Computed values

1. CaGa2O4 [Pna21], Ti on Ca's site: the study of a defect in HSE06 (with r²SCAN's lattice and size correction) deepest defect energy level above the VBM or below the CBM, whichever is closer (DFT-HSE06) 2.37 eV
2. Fe4Rh3 [R-3m], (10-10) surface: r2SCAN meta-GGA E<sub>surf</sub> 2.21 J/m2
3. PtSe<sub>2</sub> [R-3m]: r²SCAN+rVV10 magnetization M 0.00 μB per atom
4. Sr3Ga4O9 [P-1], face: (0 0 1): a search for surface states (r²SCAN) calculated surface band gap 2.93 eV
5. Ta<sub>3</sub>Ga<sub>2</sub>N [P4<sub>1</sub>32], interstitial F: DFT (PBEsol) binding energy of a single interstitial F atom 0.24 eV, effective volume of one added fluorine atom 11.0 Å3, net cell magnetic moment change ΔM for one added F atom 0.00 μB
6. NbW<sub>5</sub> [Cmmm], interstitial P: r2SCAN meta-GGA binding energy of a single interstitial P atom -4.25 eV, effective volume of one added phosphorus atom 20.5 Å3, net cell magnetic moment change ΔM for one added P atom 0.00 μB
7. La<sub>4</sub>GeAsTe<sub>2</sub> (10-1) [P2/m]: r2SCAN meta-GGA (remark: on the La2GeTe side of (10−1), O next to La, H to Ge and La) dissociation barrier of adsorbed H<sub>2</sub>O (r2SCAN) 0.49 eV, final-state energy for H<sub>2</sub>O dissociation onto adjacent sites (r2SCAN) -1.20 eV, r2SCAN TS energy for H<sub>2</sub>O dissociation relative to the gas-phase molecule and clean surface -0.334 eV
8. kesterite Cu<sub>2</sub>ZnSiSe<sub>4</sub>: HSE06+D3 calculated smallest direct band-gap energy E<sub>g</sub>,dir 2.16 eV, calculated band gap with SOC 2.09 eV, ρ 5.42 g cm⁻³, signed distance to the hull of all other phases (positive above) -18 meV/atom; vs experiment: Cu2ZnSiSe4 (orthorhombic, Pmn21): density 5.22 g/cm³ (experimental density); Cu2ZnSiSe4 (wurtz-stannite, Pmn21): smallest direct gap 2.35 eV (300 K), band gap 2.15 eV (indirect, E perpendicular to c, extrapolated to 0 K)
9. MnFeB [Fmmm]: revTPSS largest local moment 1.86 μB, magnetization 1.32 T, magnitude of the spin polarisation P at the Fermi energy 22 %, ferromagnetic stabilization energy relative to the lowest competing magnetic order 11 meV per magnetic atom
10. Y15AlZr16O56 [R-3m]: HSE06 hybrid DFT calculated bandgap 4.23 eV
11. Hf<sub>2</sub>CN [R-3m]: r²SCAN+rVV10 ρ 13.28 g cm⁻³, signed distance to the hull of all other phases (positive above) 9 meV/atom, cohesive energy E<sub>c</sub> 8.09 eV atom⁻¹, D(E<sub>F</sub>) 0.22 per eV per atom
12. BaLaCuSe<sub>3</sub> [Pnma]: r2SCAN meta-GGA formation energy from the elements -1.88 eV atom⁻¹
13. tetragonal BaTiO<sub>3</sub>, substitutional Ni on the Ti site: the study of a defect (r²SCAN, against HSE06's band edges) defect formation enthalpy at mid-gap E<sub>F</sub> under the growth conditions most favourable to the defect 0.09 eV, defect formation energy E<sub>f</sub> (most stable site, E<sub>F</sub> at mid-gap, growth conditions favoring the defect) 0.09 eV
14. Hf<sub>3</sub>ZrBN<sub>3</sub> [Pm-3m], face: (1 0 0): r2SCAN meta-GGA γ_(100) for the most stable termination 1.65 J/m2, work function of the most stable (100) termination 2.18 eV
15. BaSb<sub>2</sub>O<sub>6</sub> [P-31m]: r2SCAN meta-GGA formation energy from the elements -2.08 eV atom⁻¹
16. EuMg<sub>2</sub>Ag (010) [Cmcm]: RPBE ΔE_N (RPBE) -0.74 eV